adsorbed CHCCH on Al/Ru-terminated RuAl(110) by rev-vdW-DF2 → minimum bond length from adsorbed-species carbon to surface ruthenium 2.04 Å, minimum bond length from adsorbed-species carbon to surface aluminum 2.13 Å, longest C-H bond length in the adsorbate 1.11 Å, r_max(C–C), adsorbate-internal bonds 1.41 Å
1,3-cyclohexadiene adsorbed on Ru(0001) precovered with 4.9 C2H5 per nm², 1.02 nm² cell, chd: 1,3-cyclohexadiene by rev-vdW-DF2 (remark: the layer has a lower arrangement that the search missed; the search may have missed a lower arrangement of the layer) → minimum bond length from adsorbed-species carbon to surface ruthenium 2.16 Å, r_max(C–C), adsorbate-internal bonds 1.52 Å, r(C–H) within the adsorbate 1.14 Å